Computed values

| Compound | Symmetry | System | Method | Remark | Apparent carrier concentration from the magnitude of the mean Hall coefficient at 295 K [×10²² cm⁻³] | Hall mobility μH at 295 K per nanometer of mean free path [cm² V⁻¹ s⁻¹] |
|---|---|---|---|---|---|---|
| Cu₃AsSe₄ | No. 121 | r2SCAN structure | r2SCAN + Boltzmann transport with a constant mean free path | this method missed its lab check | 0.698 | 1.82 |
| AlPtHf | No. 189 | r2SCAN structure | r2SCAN + Boltzmann transport with a constant mean free path | this method missed its lab check; so anisotropic that a polycrystal's value can lie far from the mean | 1.28 | 3.06 |
| Pd2In3 | P-3m1 | r2SCAN structure | r2SCAN + spin-orbit coupling + Boltzmann transport with a constant mean free path | the same calculation in r2SCAN missed its lab check | 2.54 | 1.65 |
| W₂N | No. 141 | r2SCAN structure | PBEsol + Boltzmann transport with a constant mean free path | the same calculation in r2SCAN missed its lab check; the lattice has imaginary phonons at 295 K in one or more functionals | 3.17 | 2.31 |
| MgAg2Zn | Fm-3m | r2SCAN structure | HSE06 + Boltzmann transport with a constant mean free path | the same calculation in r2SCAN missed its lab check | 11.2 | 0.634 |
| Pb₃Ba₅ | No. 140 | r2SCAN structure | PBEsol + Boltzmann transport with a constant mean free path | the same calculation in r2SCAN missed its lab check; the structure isn't fully relaxed; so anisotropic that a polycrystal's value can lie far from the mean | 0.283 | 2.12 |
| GaLa₃Br₃ | No. 221 | r2SCAN structure | r2SCAN + Boltzmann transport with a constant mean free path | this method missed its lab check; without dispersion, so weakly bound layers or chains may lie too far apart | 0.573 | 2.31 |
| Bi₃In₅ | No. 140 | r2SCAN structure | PBEsol + Boltzmann transport with a constant mean free path | the same calculation in r2SCAN missed its lab check; without dispersion, so weakly bound layers or chains may lie too far apart; may not be converged | 2.87 | 1.22 |
| Cr3Si-type HgZr₃ | - | r2SCAN structure | PBEsol + Boltzmann transport with a constant mean free path | the same calculation in r2SCAN missed its lab check | 1.16 | 3.39 |
| LaAlSi2 | P-3m1 | r2SCAN structure | r2SCAN + Boltzmann transport with a constant mean free path | this method missed its lab check; so anisotropic that a polycrystal's value can lie far from the mean | 0.574 | 4.57 |
| Pt₄Na₃Ge₄ | No. 217 | r2SCAN structure | r2SCAN + Boltzmann transport with a constant mean free path | this method missed its lab check | 2.67 | 0.948 |
| LaNi2Ge2 | I4/mmm | r2SCAN structure | PBEsol + Boltzmann transport with a constant mean free path | the same calculation in r2SCAN missed its lab check | 4.64 | 1.21 |
| NiCaGeH | No. 129 | r2SCAN structure | r2SCAN + Boltzmann transport with a constant mean free path | this method missed its lab check; so anisotropic that a polycrystal's value can lie far from the mean | 1.90 | 2.12 |
| NiW₃B₃ | No. 63 | r2SCAN structure, axes a < b < c | HSE06 + Boltzmann transport with a constant mean free path | the same calculation in r2SCAN missed its lab check | 2.54 | 1.65 |
| CaPdIn2 | Cmcm | r2SCAN structure, axes a < c < b | PBEsol + Boltzmann transport with a constant mean free path | the same calculation in r2SCAN missed its lab check | 9.67 | 0.423 |
| epsilon-SnCu₃ | No. 59 | r2SCAN structure, axes a < c < b | r2SCAN + spin-orbit coupling + Boltzmann transport with a constant mean free path | the same calculation in r2SCAN missed its lab check | 4.84 | 1.32 |
| NiZrSb | No. 62 | r2SCAN structure, axes b < a < c | PBEsol + Boltzmann transport with a constant mean free path | the same calculation in r2SCAN missed its lab check | 1.68 | 1.73 |
| GaIr₅Mg₂B₂ | No. 127 | r2SCAN structure | r2SCAN + spin-orbit coupling + Boltzmann transport with a constant mean free path | the same calculation in r2SCAN missed its lab check | 2.09 | 1.53 |
| CdPd₅Se | No. 123 | r2SCAN structure | LAK + Boltzmann transport with a constant mean free path | the same calculation in r2SCAN missed its lab check | 3.33 | 0.796 |
| CoZr₆As₂ | No. 189 | r2SCAN structure | LAK + Boltzmann transport with a constant mean free path | the same calculation in r2SCAN missed its lab check; so anisotropic that a polycrystal's value can lie far from the mean | 2.00 | 1.96 |
| RuLu | No. 221 | r2SCAN structure | r2SCAN + spin-orbit coupling + Boltzmann transport with a constant mean free path | the same calculation in r2SCAN missed its lab check | 5.89 | 1.51 |
| Bi₂Pd₂Sr | No. 129 | r2SCAN structure | PBEsol + Boltzmann transport with a constant mean free path | the same calculation in r2SCAN missed its lab check; without dispersion, so weakly bound layers or chains may lie too far apart; so anisotropic that a polycrystal's value can lie far from the mean | 2.10 | 1.55 |
| B2 ScCd | Pm-3m | r2SCAN structure | HSE06 + Boltzmann transport with a constant mean free path | the same calculation in r2SCAN missed its lab check | 4.28 | 1.21 |
| LaMo6S8 | R-3 | r2SCAN structure | LAK + Boltzmann transport with a constant mean free path | the same calculation in r2SCAN missed its lab check; so anisotropic that a polycrystal's value can lie far from the mean | 0.420 | 2.99 |
| CaPtSb | Pnma | r2SCAN structure, axes b < a < c | HSE06 + Boltzmann transport with a constant mean free path | the same calculation in r2SCAN missed its lab check; so anisotropic that a polycrystal's value can lie far from the mean | 2.57 | 1.28 |
| ScGe₂ | No. 63 | r2SCAN structure, axes c < a < b | HSE06 + Boltzmann transport with a constant mean free path | the same calculation in r2SCAN missed its lab check; so anisotropic that a polycrystal's value can lie far from the mean | 3.14 | 1.55 |
| SnAuLi | No. 194 | r2SCAN structure | HSE06 + Boltzmann transport with a constant mean free path | the same calculation in r2SCAN missed its lab check | 2.96 | 1.57 |
| Re₃N | No. 187 | r2SCAN structure | PBEsol + Boltzmann transport with a constant mean free path | the same calculation in r2SCAN missed its lab check | 12.7 | 0.585 |
| 1T-RhTe₂ | - | r2SCAN structure | PBEsol + Boltzmann transport with a constant mean free path | the same calculation in r2SCAN missed its lab check; without dispersion, so weakly bound layers or chains may lie too far apart | 3.12 | 1.45 |
| Ag₄SrSb₂ | No. 166 | r2SCAN structure | r2SCAN + spin-orbit coupling + Boltzmann transport with a constant mean free path | the same calculation in r2SCAN missed its lab check; the mean Hall coefficient's sign depends on the scattering that is assumed | 0.403 | 2.29 |
| Rh₇B₃ | No. 186 | r2SCAN structure | HSE06 + Boltzmann transport with a constant mean free path | the same calculation in r2SCAN missed its lab check | 20.0 | 0.213 |
| pyrite-type CuS₂ | - | r2SCAN structure | r2SCAN + Boltzmann transport with a constant mean free path | this method missed its lab check | 3.19 | 1.51 |